Computed values

Within HSE06-D3(BJ)//r2SCAN+rVV10 with a ωB97M-V cluster correction, the etch step (*O)3SiCl + HF(g) + H2O(g) → (*O)2SiClF + *OH + H2O(g) (HF breaking the Si-O back bond, with H2O as the proton's relay) on single-silanol-terminated (101) surface of α-cristobalite SiO2 with a hydroxyl density of 4.9 nm⁻² (1.63 nm² cell) (remark: not checked against measurements; a better way to the gas may need less) is found to have a desorption energy of the gas-phase product of 0.45 eV.